crystal & theory & remark & result \\
\hline
the reaction Mo(CH3C(CH2)(CH3)N)((CH3)3CN)* → Mo((CH3)3CN)* + CH3C(CH2)(CH3)N* on Mo/N-terminated β-Mo2N(001) & harmonic transition-state theory on rev-vdW-DF2 & this method missed its lab check on barriers; the program warned about an electronic state & log10 k$_{fwd}$ (s⁻¹) at 200 °C -2.9; log10 k$_{fwd}$ (s⁻¹) at 300 °C -0.2; log10 k$_{fwd}$ (s⁻¹) at 400 °C 1.8; log10 of the reverse rate constant in s⁻¹ at 300 °C, per site at unit coverages 9.3 \\
reaction between surface-bound Al(C$_2$H$_5$) and H that leaves Al and C$_2$H$_6$ adsorbed on a RuAl(100) surface terminated by aluminum & harmonic transition-state theory on rev-vdW-DF2 & this method missed its lab check on barriers; a lower minimum lies just before the saddle & log10 of the forward rate constant in s⁻¹ at 200 °C, per site at unit coverages -1.0; log10 of the forward rate constant in s⁻¹ at 300 °C, per site at unit coverages 1.5; log10 of the forward rate constant in s⁻¹ at 400 °C, per site at unit coverages 3.3 \\